DFT results

Calculations on Ca4PtO6 (space group R-3c) with r²SCAN + SOC yield a valence spin splitting of 0.00 meV, a valence spin splitting coefficient α of 0.00 eV Å, a conduction spin splitting of 0.00 meV and a conduction spin splitting coefficient α of 0.00 eV Å. With r2SCAN, we obtain for the Mg-Ag-Au compound Mg2AgAu (space group P4/mmm, tetragonal) a shear modulus of 32.1 GPa, a Young's modulus of 84.9 GPa, a Poisson ratio of 0.32, a density of 8.26 g/cm³, a hydrostatic bulk modulus of 80.3 GPa and a universal anisotropy index of 2.7. With r²SCAN+rVV10, we obtain for YCu2Te3 (space group C2/m) an elastic constant (C11) of 62.8 GPa, an elastic constant (C12) of 23.9 GPa, an elastic constant (C13) of 36.7 GPa, an elastic constant (C22) of 61.5 GPa, an elastic constant (C23) of 26.6 GPa and an elastic constant (C33) of 55.8 GPa. With r²SCAN+U, we obtain for the yttrium iron aluminum oxide Y2FeAlO6 (space group P2_1/c, monoclinic) a hole mass (at 6° from the normal to the ab plane) of 8.6 m_e, a hole mass (at 6° from a) of 17 m_e and a hole mass (along b) of 20 m_e. With r²SCAN+rVV10, we obtain for Sc2SbTe (space group P63/mmc) an electrons per atom (filled shells, Sc 3d) of 1.9, a band centre from the Fermi level (filled shells, Sc 3d) of -2.61 eV, an electrons per atom (filled shells, Sb 5s) of 1.6, a band centre from the Fermi level (filled shells, Sb 5s) of -9.98 eV, an electrons per atom (filled shells, Sb 5p) of 4.0 and a band centre from the Fermi level (filled shells, Sb 5p) of -3.06 eV. Calculations on TlCaAsCl6 (space group P312, trigonal) with r²SCAN + SOC yield a r2SCAN gap with the coupling of 2.93 eV. Calculations on Li3MnV(P2O7)2 (space group P1) with r²SCAN+U yield a quadrupole coupling size (V) of 10.1 MHz and a highest NQR line (V) of 2.12 MHz. With r2SCAN, we obtain for Y2ScAuO (space group P4/mmm) a resistivity times mean free path along worst axis of 21.6 ×10⁻¹⁶ Ω m² and a spin polarisation of current of -1 %. Calculations on the Ti-V-Mo compound Ti3VMo4 (space group Immm, orthorhombic) with r2SCAN yield a nearest neighbours (V–Mo) of 2.58 Å and a nearest neighbours (Ti–Mo) of 2.64 Å. With r²SCAN+rVV10, we obtain for the thallium manganese tin selenide Tl3MnSn2Se6 (space group C2/m, monoclinic) a band centre from the Fermi level (filled shells, Sn 5s) of -7.54 eV, an electrons per atom (filled shells, Sn 5p) of 2.0, an electrons per atom (filled shells, Se 4p) of 4.6 and a band centre from the Fermi level (filled shells, Se 4p) of -3.14 eV. Calculations on K2PtTeSe (space group Imm2) with r²SCAN+rVV10 yield an electrons per atom (filled shells, K 3p) of 6.0, a band centre from the valence band top (filled shells, K 3p) of -14.18 eV, an electrons per atom (filled shells, Pt 5d) of 9.0, a band centre from the valence band top (filled shells, Pt 5d) of -2.47 eV, an electrons per atom (filled shells, Te 5s) of 1.8 and a band centre from the valence band top (filled shells, Te 5s) of -10.99 eV. Calculations on the Au-In-Sn compound AuIn6Sn2 (space group P-62m, hexagonal) with r2SCAN yield a states at the Fermi level per eV per atom of its element (Au 5d) of 0.080, a states at the Fermi level per eV per atom of its element (In 5s) of 0.14, a states at the Fermi level per eV per atom of its element (In 5p) of 0.26, a states at the Fermi level per eV per atom of its element (Sn 5s) of 0.077 and a states at the Fermi level per eV per atom of its element (Sn 5p) of 0.40. Calculations on the Cu-Au-Zn compound Cu5Au5Zn2 (space group C2/m, monoclinic) with r2SCAN yield a colour CIELAB (L*) of 87, a colour CIELAB (a*) of 3, a colour CIELAB (b*) of 17 and a colour CIELAB (C*) of 17. With r2SCAN, we obtain for ThZn2 (space group P6/mmm) a shear modulus of 32.5 GPa, a Young's modulus of 85.9 GPa, a Poisson ratio of 0.32, a density of 9.37 g/cm³, a hydrostatic bulk modulus of 76.1 GPa and a universal anisotropy index of 1.4. With r²SCAN+rVV10, we obtain for the francium neptunium sulfide Fr2NpS3 (space group C2/c, monoclinic) an energy above hull of 0.0 meV/atom, a density of 5.78 g/cm³ and a formation energy with spin-orbit coupling of -1.617 eV/atom. With r²SCAN+U, we obtain for BaSrInWO6 (space group C2/c, monoclinic) a mean Bader basin volume (Ba) of 21.4 Å³, a mean Bader basin volume (Sr) of 16.7 Å³, a mean Bader basin volume (In) of 11.0 Å³, a mean Bader basin volume (W) of 9.5 Å³ and a mean Bader basin volume (O) of 13.2 Å³. With r2SCAN, we obtain for aluminum vanadate (space group I-4, tetragonal) an energy above hull of 40 meV/atom, a cohesive energy of 6.09 eV/atom and a density of 1.93 g/cm³. Calculations on Ag3Cr(PO4)2 (space group C2/m) with r²SCAN+U yield a net moment of 0.00 μB/atom. With r2SCAN, we obtain for NaV2SbO8 (space group C2/m, monoclinic) a computed least direct gap with spin-orbit coupling of 3.34 eV. Calculations on the Cu-Au-Sn compound CuAu2Sn4 (space group C2/m, monoclinic) with r2SCAN yield a resistivity times mean free path along worst axis of 13.4 ×10⁻¹⁶ Ω m². With HSE06, we obtain for C15H24Cl2FeN24O8 (space group R3) a computed least direct gap of 4.27 eV and a computed band gap with spin-orbit coupling of 4.25 eV. Calculations on LaAuOS (space group Cmme) with r2SCAN yield an elastic constant (C11) of 147 GPa, an elastic constant (C12) of 45.1 GPa, an elastic constant (C13) of 77.0 GPa, an elastic constant (C22) of 151 GPa, an elastic constant (C23) of 47.1 GPa and an elastic constant (C33) of 113 GPa. With r2SCAN, we obtain for La3ZnSi3 (space group Imm2) a net moment of 0.00 μB/atom. With r2SCAN, we obtain for Au4Si (space group Im-3m) an energy of formation of 0.00 eV/atom.